* Si at the Mo Σ3 (112) symmetric tilt GB with [1-10] tilt axis (bcc), one solute atom per 0.73 nm²: RPBE (remark: the same calculation in r2SCAN missed its lab check) segregation energy from a substitutional site in bulk Mo (negative if bound) (most stable site) -0.18 eV